Simulation summary

| Formula | Space group | Case | experiment | Functional | Remark | Result |
|---|---|---|---|---|---|---|
| monoclinic Ge$_2$CSi$_5$ | Pm | - | - | PET-MAD-S 1.6 (machine-learned potential) | - | mixing energy relative to Ge$_3$Si$_5$ and C$_3$Si$_5$ in the Amm2 structure 184.1 meV per atom |
| Ba2RuSnO6 | P4/mmm | Sb substituting for Sn, 1 in 4 | - | DFT (r2SCAN) | - | density of states within about 0.4 eV of the Fermi energy 0.181 states/eV per atom; electron spin polarization in an energy window around E$_F$ -61.58 % |
| IrPtAl2 | P4/mmm | - | - | r2SCAN+rVV10 | - | density of states within about 0.4 eV of the Fermi energy 0.226 states/eV per atom |
| (010) orthorhombic ordered Sc$_{0.6}$In$_{0.4}$N surface | Immm | 4.6 Å thick | - | DFT (PBE) | - | conduction band minimum below the vacuum level 2.57 eV |
| Ti2GaSeS2 | C2 | (100) surface, 10.6 Å film | - | DFT (PBEsol) | - | average nearest-neighbor distance ⟨d$_{NN}$⟩ 2.424 Å; slab thickness d between the centres of the outermost atoms 10.06 Å; minimum interatomic distance 2.261 Å |
| Ta3Nb5N8 | Pm | - | - | DFT (r2SCAN) | - | density of states within about 0.4 eV of the Fermi energy 0.166 states/eV per atom |
| (110) B1 aluminium nitride surface | - | 7.2 Å thick | AlN (phase not stated): electron affinity 1.9 eV (clean surface, approximate) | PBE+D3(BJ) | - | conduction band minimum below the vacuum level 3.71 eV |
| HfZrW4 | F-43m | neutral W-on-Hf antisite, 24-atom cell | - | DFT (PBE) | - | density of states within about 0.4 eV of the Fermi energy 0.485 states/eV per atom |
| orthorhombic silicon dioxide | Ima2 | V$_\text{Si}^{0}$, supercell of 48 atoms | - | DFT (PBEsol) | - | mean radial displacement of the defect's first coordination shell (positive outward) -0.100 Å; largest displacement magnitude among host-lattice atoms 0.910 Å |
| tetragonal Ba$_2$ZrSnO$_6$ | P4/mmm | Bi$_\text{Zr}$, 1 of 4 replaced | - | LAK | doubtful: it includes the strain energy of another functional's geometry | ΔE$_{sub}$ 9.16 eV |
| A15 Nb$_3$Ga | - | Ga$_\text{Nb}^{0}$, supercell of 32 atoms, under niobium-rich conditions | - | PET-OMAD-S (machine-learned potential) | - | E$_f$ 0.59 eV |
| (110) CsCl-type ruthenium monoaluminide surface | - | 10.5 Å thick | - | DFT (PBEsol) | - | density of states within about 0.2 eV of the Fermi energy 0.967 states/eV per atom |
| (11$\bar{2}$0) O3-NaScO$_2$ surface | R$\bar{3}$m | 4.7 Å thick | - | DFT (PBEsol) | - | specific surface energy 1.72 J/m^2 |
| Bi$_2$Sb$_2$Te$_5$Se | - | sheet | - | LAK | doubtful | ionization energy 5.44 eV |
| monoclinic Ge$_2$Si | Cm | V$_\text{Ge}^{0}$ (next to 1 Ge and 3 Si), supercell of 30 atoms | - | DFT (PBE) | - | mean radial displacement of the defect's first coordination shell (positive outward) -0.273 Å; largest displacement magnitude among host-lattice atoms 0.391 Å |
| Bi2O2Se | I4/mmm | - | - | PBE0 | - | calculated bandgap 1.74 eV |
| (11$\bar{2}$0) rhombohedral ThPb surface | R$\bar{3}$m | 5.2 Å thick | - | DFT (r2SCAN) | - | specific surface energy 0.93 J/m^2 |
| Pb₄TeSSe₂ (100) surface | I4/mmm | 12.3 Å thick film | - | r2SCAN+rVV10 | - | ionization energy 4.37 eV |
| (110) tetragonal RuRhAl$_2$ surface | P4/mmm | 6.3 Å thick | - | DFT (PBEsol) | doubtful | density of states within about 0.2 eV of the Fermi energy 0.790 states/eV per atom |
| (100) tetragonal titanium monoaluminide surface | P4/nmm | 7.0 Å thick | bulk TiAl (phase not stated): band gap 0 eV (metallic, no gap) | DFT (PBEsol) | - | calculated bandgap 0.00 eV |
| cadmoselite (cadmium(II) selenide) | - | - | band gap 1.74 eV (300 K) | DFT (PBEsol) | - | calculated largest E$_g$ near the Fermi energy 0.530 eV; calculated gap between the highest occupied and lowest unoccupied levels 0.530 eV |
| (100) monoclinic ordered Mg$_{0.6}$Zn$_{0.4}$O surface | C2/m | 8.7 Å thick | - | DFT (PBEsol) | - | specific surface energy 2.62 J/m^2 |
| (010) orthorhombic ordered W$_{0.75}$Mo$_{0.25}$Si$_2$ surface | Cmmm | 7.9 Å thick | - | DFT (PBE) | - | specific surface energy 2.38 J/m^2 |
| In2BiGaO6 | R3 | - | - | SevenNet-0 (machine-learned potential) | - | Debye temperature (elastic) 357.7 K |
| orthorhombic barium silicide | - | As$_\text{Si}$ (site 3 of 3), 1 of 16 replaced | - | DFT (PBE) | - | length of lattice vector a 9.104 Å; unit-cell parameter b 6.725 Å; unit cell dimension c 11.58 Å; average nearest-neighbor distance at the 3-coordinate dopant site 2.475 Å; relative change in volume per atom -0.243 % |
| In3Al3As5P | Cm | - | - | DFT (r2SCAN) | - | density 4.596 g/cm³; average nearest-neighbor distance ⟨d$_{NN}$⟩ 2.478 Å; length of lattice vector a 21.48 Å; unit-cell parameter b 4.120 Å; unit cell dimension c 6.784 Å; lattice angle β of the conventional cell 90.03 degrees |
| orthorhombic WTi$_3$Si$_4$ | Pmm2 | Sc$_\text{Ti}$ (site 1 of 3), 1 of 12 replaced | - | r2SCAN+rVV10 | - | density of states within about 0.4 eV of the Fermi energy 0.522 states/eV per atom |
| SiH | P-3m1 | sheet, 2 layers | - | rev-vdW-DF2 | - | ionization energy 5.32 eV |
| B3As2Sb | P3m1 | Sn substituting for As (site 1 of 2), 1 in 8 | - | DFT (r2SCAN) | - | length of lattice vector a 3.521 Å; unit cell dimension c 8.684 Å; average nearest-neighbor distance at the 4-coordinate dopant site 2.243 Å; relative change in volume per atom 2.264 % |
| wurtzite ZnSe | P63mc | (11-20) surface, 11.9 Å film | ZnSe (F-43m): ionisation energy 6.7 eV (approximate) | DFT (PBEsol) | - | ionization energy 5.75 eV |
| (10$\bar{1}$0) hexagonal ScHf$_5$ surface | P$\bar{6}$2m | 14.3 Å thick | - | DFT (PBEsol) | - | electron work function 3.29 eV |
| BiSbTe3 | - | Sn substituting for Bi in a sheet, 1 in 4 | - | LAK | doubtful: the moment doesn't fit the electron count, so bands are partly filled on this k-mesh | calculated largest E$_g$ near the Fermi energy 0.678 eV; calculated gap between the highest occupied and lowest unoccupied levels 0.000 eV |